Computed values

Compound, Space group, Case, Functional, Calculated bandgap including spin-orbit coupling (negative if the bands overlap) [eV]
Sr4Ag2HgCd3V6O24, C2/c, "temperature: 300, doping: 20", r2SCAN's bands with HSE06's correction to the gap (with spin-orbit coupling), 3.63